Simulation summary

* TaVSi6C8 in Pm, No. 6: optB88-vdW electronic density of states near the Fermi level (within about 0.4 eV) 0.240 states/eV per atom, spin polarisation in the vicinity of the Fermi level 2.45 %, largest on-site spin moment 0.548 μ_B
* Ta6O in C2/m, No. 12, at 9 GPa: r²SCAN+SOC electronic density of states near the Fermi level (within about 0.4 eV) 0.588 states/eV per atom